First-principles data

parallel-stacked bilayer PtS2 in the AbC BcA configuration, sites labeled bottom to top, uppercase for anions and lowercase for cations by r2SCAN+rVV10 (remark: not checked against measurements) => valence band maximum relative to the vacuum above (at 0.27 of the way from Γ to K) -6.251 eV, share of the valence band maximum on layer 1 from the bottom 50 %, share of the valence band maximum on layer 2 from the bottom 50 %, conduction band minimum relative to the vacuum above (at 0.73 of the way from Γ to K) -4.807 eV, share of the conduction band minimum on layer 1 from the bottom 50 %, share of the conduction band minimum on layer 2 from the bottom 50 %
monolayer WS2 on a polar monolayer of α-In2Se3-type Ga2S3, 2×2 on √3×√3 cells, rotated by 30°, the polar layer strained to fit, the polar layer's dipole away from WS2, which lies on its sixfold side by rev-vdW-DF2 with spin-orbit coupling (remark: not checked against measurements) => valence band maximum relative to the vacuum above (at K in the supercell's folded zone) -5.733 eV, share of the valence band maximum on layer 1 from the bottom 0.00 %, share of the valence band maximum on layer 2 from the bottom 100 %, conduction band minimum relative to the vacuum above (at Γ in the supercell's folded zone) -5.376 eV, share of the conduction band minimum on layer 1 from the bottom 92 %, share of the conduction band minimum on layer 2 from the bottom 8 %
5-layer stack of H-MoTe2 in AbA CaC AbA CaC AbA stacking, sites labeled bottom to top, uppercase for anions and lowercase for cations by HSE06 on r2SCAN+rVV10 geometries (remark: not checked against measurements) => valence band maximum relative to the vacuum above (at Γ) -5.165 eV, share of the valence band maximum on layer 1 from the bottom 5 %, share of the valence band maximum on layer 2 from the bottom 24 %, share of the valence band maximum on layer 3 from the bottom 42 %, share of the valence band maximum on layer 4 from the bottom 24 %, share of the valence band maximum on layer 5 from the bottom 5 %
an antiparallel bilayer of PtSe2 in AbC AcB stacking, sites lettered from the bottom, anions in capitals by DFT-LDA (remark: not checked against measurements) => valence band maximum relative to the vacuum above -5.098 eV, conduction band minimum relative to the vacuum above -4.706 eV
5-layer stack of MoS2 in AbA CaC AcA CaC AcA stacking, sites labeled bottom to top, uppercase for anions and lowercase for cations by HSE06 on r2SCAN+rVV10 geometries (remark: not checked against measurements) => valence band maximum relative to the vacuum above (at Γ) -5.766 eV, share of the valence band maximum on layer 1 from the bottom 9 %, share of the valence band maximum on layer 2 from the bottom 30 %, share of the valence band maximum on layer 3 from the bottom 35 %, share of the valence band maximum on layer 4 from the bottom 21 %, share of the valence band maximum on layer 5 from the bottom 4 %
stack of α-In2Se3 (fourfold side down), α-In2Se3 (fourfold side up) and α-In2Se3 (fourfold side down) (bottom to top) in AbBcA BaCcB CaAbC stacking, sites labeled bottom to top, uppercase for anions and lowercase for cations by rev-vdW-DF2 with spin-orbit coupling (remark: not checked against measurements) => valence band maximum relative to the vacuum above (at Γ) -6.376 eV, share of the valence band maximum on layer 1 from the bottom 59 %, share of the valence band maximum on layer 2 from the bottom 41 %, share of the valence band maximum on layer 3 from the bottom 0.00 %, conduction band minimum relative to the vacuum above (at Γ) -6.054 eV, share of the conduction band minimum on layer 1 from the bottom 18 %
5-layer stack of BN in Ab Bc Ca Ac Ba stacking, sites labeled bottom to top, uppercase for anions and lowercase for cations by rev-vdW-DF2 with spin-orbit coupling (remark: not checked against measurements) => valence band maximum relative to the vacuum above (at K) -5.897 eV, share of the valence band maximum on layer 1 from the bottom 100 %, share of the valence band maximum on layer 2 from the bottom 0.00 %, share of the valence band maximum on layer 3 from the bottom 0.00 %, share of the valence band maximum on layer 4 from the bottom 0.00 %, share of the valence band maximum on layer 5 from the bottom 0.00 %
4-layer-thick MoSe2 film with an AbA–CaC–AcA–CaC stacking pattern, sites labeled bottom to top, uppercase for anions and lowercase for cations by rev-vdW-DF2 with spin-orbit coupling (remark: not checked against measurements) => valence band maximum relative to the vacuum above (at Γ) -5.224 eV, share of the valence band maximum on layer 1 from the bottom 16 %, share of the valence band maximum on layer 2 from the bottom 45 %, share of the valence band maximum on layer 3 from the bottom 33 %, share of the valence band maximum on layer 4 from the bottom 7 %, conduction band minimum relative to the vacuum above (at 0.56 of the way from Γ to K) -4.304 eV
MoSe2 (bottom)/MoSSe (top) bilayer with stacking sequence AbA CbC and Se-Mo-S planes in ascending order, stacking listed bottom to top, anions in uppercase, layers strained to a common in-plane lattice constant by r2SCAN+rVV10 (remark: not checked against measurements) => valence band maximum relative to the vacuum above (at Γ) -6.056 eV, share of the valence band maximum on layer 1 from the bottom 19 %, share of the valence band maximum on layer 2 from the bottom 81 %, conduction band minimum relative to the vacuum above (at K) -4.725 eV, share of the conduction band minimum on layer 1 from the bottom 0.00 %, share of the conduction band minimum on layer 2 from the bottom 100 %
parallel bilayer of SnS2 on H-MoTe2 in AbA CaB stacking, stacking listed bottom to top, anions in uppercase, layers strained to a common in-plane lattice constant by rev-vdW-DF2 (remark: not checked against measurements; rough, as the gap is nearly or fully closed) => valence band maximum relative to the vacuum above -5.398 eV, conduction band minimum relative to the vacuum above -5.393 eV
SnS-type GeSe monolayer, initially polar structure relaxed at -2% zigzag strain and fixed armchair cell length by r2SCAN meta-GGA (remark: not checked against measurements) => valence band maximum relative to the vacuum above -5.064 eV, conduction band minimum relative to the vacuum above -3.407 eV
3-layer stack of GaS in AbbA CaaC AbbA stacking, sites labeled bottom to top, uppercase for anions and lowercase for cations by DFT-LDA (remark: not checked against measurements) => valence band maximum relative to the vacuum above -5.902 eV, conduction band minimum relative to the vacuum above -4.176 eV
rhombohedral-stacked WSe2 bilayer in the AbA BcB configuration, compressed along the stacking direction at 2 GPa, stacking written bottom first, anions in caps by optB86b-vdW (remark: not checked against measurements) => valence band maximum relative to the vacuum above -5.088 eV, conduction band minimum relative to the vacuum above -3.864 eV
van der Waals stack of 6 WS2 monolayers arranged as AbA/BcB/AbA/BcB/AbA/BcB, sites labeled bottom to top, uppercase for anions and lowercase for cations by optB86b-vdW (remark: not checked against measurements) => valence band maximum relative to the vacuum above -5.339 eV, conduction band minimum relative to the vacuum above -4.252 eV
bilayer of PtSSe (S-Pt-Se from the bottom) on H-MoTe2 in AbA CaB stacking, stacking listed bottom to top, anions in uppercase, layers strained to a common in-plane lattice constant by r2SCAN+rVV10 (remark: not checked against measurements) => valence band maximum relative to the vacuum above (at K) -4.672 eV, share of the valence band maximum on layer 1 from the bottom 97 %, share of the valence band maximum on layer 2 from the bottom 3 %, conduction band minimum relative to the vacuum above (at 0.73 of the way from Γ to K) -4.206 eV, share of the conduction band minimum on layer 1 from the bottom 4 %, share of the conduction band minimum on layer 2 from the bottom 96 %
monolayer PtSe2 on a polar monolayer of CuInP2Se6, √3×√3 on 1×1 cells, rotated by 30°, the polar layer strained to fit, the polar layer's dipole away from PtSe2, which lies on its side without the Cu by HSE06 on r2SCAN+rVV10 geometries (remark: not checked against measurements) => valence band maximum relative to the vacuum above (at Γ in the supercell's folded zone) -6.113 eV, share of the valence band maximum on layer 1 from the bottom 0.00 %, share of the valence band maximum on layer 2 from the bottom 100 %, conduction band minimum relative to the vacuum above (at Γ in the supercell's folded zone) -4.421 eV, share of the conduction band minimum on layer 1 from the bottom 98 %, share of the conduction band minimum on layer 2 from the bottom 2 %